DFT results

We ran evGW0@PBEsol on triclinic Br3Sr (#2) and found that its theoretical Eg is 3.9 eV.

We ran rVV10 on trigonal HfPt3S8 (#164) ((0001) in-plane biaxial strain of -1.5%) and found that its theoretical Eg is 0.4 eV.

When cubic AuBaSbSr (#216) is calculated with HSE06, the theoretical Eg is 0.9 eV.

When orthorhombic CsNa2O6RbTi2 (#38) (+3.6% uniaxial strain parallel to [100]) is calculated with r2SCAN, the theoretical Eg is 4.0 eV.